Computed values

| Crystal | Theory | Remark | Result |
|---|---|---|---|
| O_i defect in amorphous In-Ga-Zn oxide, cation ratio In:Ga:Zn = 1:1:2 | r²SCAN | a learned potential made the glass; not checked against measurements; it may sooner change its charge at some sites; a lower hop is often missed | standard deviation over sites of the lowest single-hop barrier (charge -2, the spare oxide ion moves on) 0.38 eV |
| O_i defect in amorphous In-Ga-Zn oxide, cation ratio In:Ga:Zn = 3:1:2 | HSE06 (relaxed in HSE06) | a learned potential made the glass; not checked against measurements; it may sooner change its charge at most sites; a lower hop is often missed | standard deviation over sites of the lowest single-hop barrier (charge 0, the O-O bond passes to another pair of O) 0.23 eV |
| O_i defect in amorphous In-Ga-Zn oxide, cation ratio In:Ga:Zn = 1:1:4 | DD-PBE0 | a learned potential made the glass; not checked against measurements; it may sooner change its charge at most sites; a lower hop is often missed | standard deviation over sites of the lowest single-hop barrier (charge 0, the O-O bond passes to another pair of O) 0.36 eV |
| O-site vacancy in 2:1 In:Al amorphous oxide (cation atomic ratio) | r²SCAN | a learned potential made the glass; not checked against measurements | standard deviation over sites of the lowest single-hop vacancy migration barrier, charge +2 0.27 eV |
| oxygen vacancy in amorphous indium–tungsten–zinc oxide (In:W:Zn atomic ratio 3:1:2) | r²SCAN | a learned potential made the glass; not checked against measurements | standard deviation over sites of the lowest single-hop vacancy migration barrier, charge +2 0.31 eV |
| H at an interstitial site in amorphous In-Hf oxide (In:Hf = 5:1 at. ratio) | r²SCAN | a learned potential made the glass; not checked against measurements | σ_sites of the minimum single-hop proton hopping barrier to another O, q = +1 0.24 eV |
| oxygen vacancy in amorphous indium–gallium–tin oxide (In:Ga:Sn atomic ratio 1:1:1) | HISS | a learned potential made the glass; not checked against measurements | standard deviation over sites of the lowest single-hop vacancy migration barrier, charge +2 0.42 eV |
| an O vacancy in amorphous Al-Sn-Zn oxide (Al:Sn:Zn = 1:2:4) | HSE06 | a learned potential made the glass; not checked against measurements | standard deviation over sites of the lowest single-hop vacancy migration barrier, charge +2 0.39 eV |
| H at an interstitial site in amorphous Sn-Zn oxide (Sn:Zn = 1:2 at. ratio) | HSE06 (relaxed in HSE06) | a learned potential made the glass; not checked against measurements; in r2SCAN it would probably ionise first at some sites | lowest single-hop barrier, standard deviation over sites (q = -1, H moves among the metals) 0.37 eV |
| interstitial H in amorphous In-Si-Zn oxide (In:Si:Zn = 3:1:2) | r²SCAN | a learned potential made the glass; not checked against measurements; in r2SCAN it would probably ionise first at some sites | lowest single-hop barrier, standard deviation over sites (q = -1, H moves among the metals) 0.45 eV |
| O at an interstitial site in amorphous In-Ga oxide (In:Ga = 2:1 at. ratio) | HSE06 (relaxed in HSE06) | a learned potential made the glass; not checked against measurements; it may sooner change its charge at most sites; a lower hop is often missed | standard deviation over sites of the lowest single-hop barrier (charge 0, the O-O bond passes to another pair of O) 0.30 eV |
| an O vacancy in amorphous In-Ga-Zn oxide (In:Ga:Zn = 1:3:2) | HSE06 (relaxed in HSE06) | a learned potential made the glass; not checked against measurements | standard deviation over sites of the lowest single-hop vacancy migration barrier, charge +2 0.31 eV |
| H_i defect in amorphous In-Ga-Sn-Zn oxide (In:Ga:Sn:Zn = 2:1:1:2) | HISS | a learned potential made the glass; not checked against measurements; in r2SCAN it would probably ionise first at some sites | lowest single-hop barrier, standard deviation over sites (q = -1, H moves among the metals) 0.31 eV |
| H at an interstitial site in amorphous In-Nb oxide (In:Nb = 5:1 at. ratio) | HISS | a learned potential made the glass; not checked against measurements | σ_sites of the minimum single-hop proton hopping barrier to another O, q = +1 0.31 eV |
| an O vacancy in amorphous In-Si oxide (In:Si = 14:1) | HSE06 | a learned potential made the glass; not checked against measurements | standard deviation over sites of the lowest single-hop vacancy migration barrier, charge +2 0.43 eV |
| H at an interstitial site in amorphous In-W oxide (In:W = 14:1 at. ratio) | r²SCAN | a learned potential made the glass; not checked against measurements | σ_sites of the minimum single-hop proton hopping barrier to another O, q = +1 0.22 eV |
| Cl interstitial in low-density amorphous InGaZnO4 (4.75 g/cm³) | HISS | a learned potential made the glass; not checked against measurements; a lower hop is often missed; one hop doesn't show how mobile it is | SD of the lowest hop barrier over sites, Cl hopping at charge -1 0.49 eV |